Simulation summary

| Crystal | Symmetry | Case | Theory | Remark | Mean outward displacement of first-shell atoms from the defect site [angstrom] | Maximum host-atom displacement Δr_max [angstrom] |
|---|---|---|---|---|---|---|
| tetragonal Ba2PdZn3Ga4 | P-4m2 | neutral Zn monovacancy (4-fold site), 30 atoms per supercell | r²SCAN | - | -0.071 | 0.222 |
| tetragonal TiTa5Pt2 | P-4m2 | neutral Pt monovacancy, 32 atoms per supercell | r²SCAN | - | -0.026 | 0.064 |
| tetragonal Sr2Pd3AgBi4 | P-4m2 | neutral Sr monovacancy, 30 atoms per supercell | r²SCAN | - | 0.002 | 0.176 |
| trigonal SnGeSi10 | P3m1 | neutral Ge monovacancy, 48 atoms per supercell | r²SCAN | - | -0.610 | 2.063 |
| MgRh4Ge6 | I-42m | neutral Ge vacancy (site 2 of 2), 33-atom cell | r²SCAN | - | 0.099 | 0.378 |
| trigonal Sn4Si3Ge5 | P3m1 | neutral antisite Sn on the Si sublattice (site 1 of 3), 36 atoms per supercell | r²SCAN | - | 0.166 | 0.167 |
| In8Te3Se3S2 | Pm | neutral S-on-Se antisite (site 3 of 3), 32-atom cell | r²SCAN+D3(BJ) | - | -0.029 | 0.037 |
| Ca5Zn2Sb | Fmmm | neutral Ca vacancy (14-fold site), 32-atom cell | r²SCAN | - | -0.046 | 0.216 |
| YbPt2 | Fd-3m | neutral Yb vacancy, 24-atom cell | r²SCAN | - | -0.047 | 0.357 |
| tetragonal Cs2AsBr5 | I4mm | neutral Br monovacancy (site 2 of 2), 32 atoms per supercell | r²SCAN | - | 0.080 | 3.490 |
| B7P4AsSb2 | Cm | neutral P vacancy (site 2 of 4), 28-atom cell | r²SCAN | doubtful: the cell, or its vacuum, may be too small for this result | 0.509 | 0.800 |
| tetragonal YSc2In3N6 | P4/mmm | neutral Sc monovacancy, 48 atoms per supercell | r²SCAN | - | 0.192 | 0.308 |
| monoclinic PbCd3S3Se | Cm | neutral Pb monovacancy (next to 2 S and 2 Se), 32 atoms per supercell | GGA-PBEsol | - | -0.348 | 0.670 |
| V10Si6C | P-31m | neutral C-on-Si antisite, 34-atom cell | r²SCAN | - | -0.072 | 0.169 |
| trigonal W2SSe2Te | P3m1 | neutral W monovacancy (next to 3 Se and 3 Te), 24 atoms per supercell | r²SCAN+D3(BJ) | - | 0.003 | 0.356 |
| hexagonal Ta2CoAl3 | P63/mmc | neutral Co monovacancy, 36 atoms per supercell | r²SCAN | - | -0.047 | 0.067 |
| orthorhombic Ga2Al2P3Sb | Amm2 | neutral Ga monovacancy (next to 2 P and 2 Sb), 32 atoms per supercell | r²SCAN | - | -0.257 | 0.492 |
| Fe2Pd5Au | Pbam | neutral Pd-on-Fe antisite, 32-atom cell | GGA-PBEsol | - | 0.035 | 0.051 |
| monoclinic InGa3Al4As8 | Pm | neutral As monovacancy (site 6 of 8), 64 atoms per supercell | r²SCAN | - | -0.246 | 0.470 |
| tetragonal K4H3F | I4/mmm | neutral F monovacancy, 32 atoms per supercell | r²SCAN | - | 0.133 | 0.162 |
| rhombohedral PtPdAgB | R3m | neutral antisite Pd on the Ag sublattice, 28 atoms per supercell | r²SCAN | - | -0.022 | 0.057 |
| monoclinic BaMg2MnSe4 | P21/m | neutral Se monovacancy (next to 4 Mg), 32 atoms per supercell | GGA-PBEsol | - | 0.420 | 0.444 |
| Cs2MgPb | Cmcm | neutral Pb-on-Mg antisite, 32-atom cell | HSE | - | 0.069 | 0.178 |
| monoclinic CrHfCN | Cm | neutral N monovacancy, 32 atoms per supercell | r²SCAN | - | 0.052 | 0.090 |
| trigonal YNb3Fe8 | P3m1 | neutral Fe monovacancy (next to 6 Fe, 3 Nb and 3 Y), 36 atoms per supercell | r²SCAN | - | 0.023 | 0.264 |
| monoclinic Y2Sc3AlN6 | Pm | neutral Y monovacancy (site 1 of 2), 24 atoms per supercell | r²SCAN | - | 0.114 | 0.198 |
| monoclinic ScHf2Co4Si4 | C2/m | neutral Hf monovacancy, 33 atoms per supercell | r²SCAN | - | -0.045 | 0.196 |
| Ni5Sn | R32 | neutral Ni vacancy (next to 10 Ni and 2 Sn), 24-atom cell | r²SCAN | - | 0.003 | 0.196 |
| tetragonal RbLiSe | P4/nmm | neutral antisite Li on the Se sublattice, 24 atoms per supercell | GGA-PBEsol | - | 0.163 | 0.209 |
| tetragonal MnNi5Sb | P4/mmm | neutral antisite Sb on the Ni sublattice (12-fold site), 28 atoms per supercell | r²SCAN | - | 0.074 | 0.129 |
| orthorhombic Mg5Rh2Pt | Pbam | neutral Mg monovacancy (13-fold site), 32 atoms per supercell | r²SCAN | - | -0.045 | 0.245 |
| trigonal Mg3Cd2Zn3O8 | P3m1 | neutral antisite Zn on the Cd sublattice (site 1 of 2), 64 atoms per supercell | HSE | - | -0.166 | 0.207 |